Calculated properties

| Formula | Symmetry | Case | Method | Result |
|---|---|---|---|---|
| tetragonal ordered Ge0.2Si0.8 | I41/a, tetragonal | neutral vacant Si site (Va_Si), silicon-rich, 40 atoms/cell | r2SCAN+SOC | E_form 3.9 eV |
| Nb2VMo | Fm-3m | - | r2SCAN | electronic DOS in a window of about ±0.2 eV centered on the Fermi energy 1.247 states/eV per atom; average vF 5.011 10⁵ m/s |
| Nb2VPd9 | P4/mmm | neutral Pd vacancy (site 3 of 4), 24-atom cell | PBEsol | electron spin polarization in an energy window around EF 47.13 %; total magnetization of the cell 6.264 μB; maximum local spin moment 2.155 μB |
| rhombohedral Sc4Pd2Ag(0001) | R-3m, rhombohedral | thickness t = 22.2 Å | r2SCAN | avg. NN distance rNN 2.795 Å; separation of the film's two opposite outermost atomic planes 20.63 Å; shortest interatomic distance d_min 2.753 Å |